Calculated properties

magnesium aluminate (space group Fd3̄m), spinel, (111)[11̄0] shear, all other stress components relaxed; r2SCAN (remark: not checked against measurements; approximate; only a few wavevectors were tested); true stress at the onset of the first instability (soft phonon mode) 13.9 GPa; engineering shear strain γ at first instability 27.8 %
AlP (space group F-43m), in tension along [100], other stresses relaxed; r2SCAN (remark: not checked against measurements; approximate; only a few wavevectors were tested); true stress at the onset of the first instability (soft phonon mode) 33.2 GPa; nominal tensile strain at the onset of instability 30.9 %